1. RbCoF4 [P4/mbm]: DFT-HSE06 computed band gap E_g 4.2 eV